DFT results

compound	space group	system	theory	result
YSc7N8	P2/m	-4.5% biaxial strain in the (001) plane, other dimensions held	DFT (PBEsol)	nearest-neighbor distance averaged over all atoms 2.172 Å; shortest Y–neighbor distance in the first coordination shell 2.255 Å; maximum distance from Y to its first-shell neighbors 2.268 Å
CoNiB	Fmmm, #69	-3.6% biaxial strain parallel to (100), zero out-of-plane strain	SevenNet-0 (machine-learned potential)	strain energy 43.26 meV/atom; half-trace of the in-plane stress tensor (compression negative) -24.16 GPa
zinc-blende Sn₀.₅Ge₀.₅	-	biaxial ε_∥ = -1.5%, (001) plane	PET-OMAD-S (machine-learned potential)	V/N 28.1 Å³ per atom
Mo₂SSe₂Te	P3m1, #156	P3m1 ordering, 27% unlike pairs	rev-vdW-DF2	calculated band gap E_g 0.19 eV